DFT results

BiGa$_3$Ni$_2$ (P$\bar{3}$m1, trigonal), no spin by r²SCAN => bulk elastic modulus 52 GPa
CoO$_2$ (cobalt(IV) oxide) (Pnnm, orthorhombic) by r2SCAN+U+rVV10 => total magnetic moment per atom 0.33 μ_B/atom
Ni4BeAs (P4/nmm) by r²SCAN => enthalpy of formation -0.21 eV/atom
KNiTe (P4/nmm, tetragonal) by r2SCAN+rVV10 (remark: the magnetic order is undecided) => total magnetic moment per atom 0.33 μ_B/atom